| compound | system | method | remark | work function Φ [eV] |
|---|---|---|---|---|
| ordered YCI0.5Br0.5 | isolated sheet, +1% uniaxial strain along a shortest lattice vector | PBE | doubtful | 4.52 |